Computed values

PBE0-D3(BJ) predicts that gaseous Hf(NCO)4 has a d_Hf-N (central atom-ligand bond) of 2.006 Å, an IAO charge on the central Hf of 1.60 e and a Bader partial charge on the Hf centre of 2.65 e. ωB97X-D3(BJ) predicts that the gas-phase reaction Hf(N(CH3)2)3Cp + cyclo[OSiH2OSiH2] → Hf(OSiH2OSiH2N(CH3)2)(N(CH3)2)2Cp (second reactant: a molecular model of a siloxane ring of two Si; surface modeled: silica) has an internuclear separation of the reacting Hf–N bond in the first reactant of 2.05 Å, a Mayer bond order in reactant 1 of the Hf–N bond involved in the reaction of 1.04, a q$_{Hirshfeld}$(Hf) in the first reactant of 0.63 e, a bond distance d(Si–O) (reactant 2, reacting bond) of 1.68 Å, a Si-O Mayer BO (reacting bond, reactant 2) of 1.06 and a q$_{Hirshfeld}$(Si) at the reaction site in reactant 2 of 0.5 e.